When a-Y0.52Sc0.39Ta0.09O1.59 is calculated with r²SCAN with HSE06's shift (remark: a learned potential made the glass), the computed Tauc gap is 5.14 eV and the refractive index at 633 nm is 2.051.
We ran r²SCAN with HSE06's shift on a-B0.54Si0.22K0.15Al0.09O1.46 (remark: a learned potential made the glass) and found that its computed Tauc gap is 7.10 eV and its refractive index at 633 nm is 1.484.
When a-Te0.38Ge0.32Se0.3 is calculated with r²SCAN with HSE06's shift (remark: a learned potential made the glass; this method failed a lab check: Tauc gap, between like materials), the computed Tauc gap is 0.884 eV.
We ran r²SCAN with HSE06's shift on a-Zr0.52Al0.48O1.76 (remark: a learned potential made the glass) and found that its computed Tauc gap is 5.26 eV and its refractive index at 633 nm is 1.986.